Computed values

When a free-standing (011) film of 8 cation layers cut from polar orthorhombic (Pca21) ZrO2 (polar axis c, in-plane lattice relaxed, with areas as cut, with 1 × (OH⁻ added on the positive face and H⁺ added on the negative face) per 38 Å² cell) is calculated with PBEsol on r2SCAN+rVV10 geometries (remark: not checked against measurements; sensitive to the arrangement of H), the vacuum level at the polarization's positive face minus that at its negative face is 0.73 eV.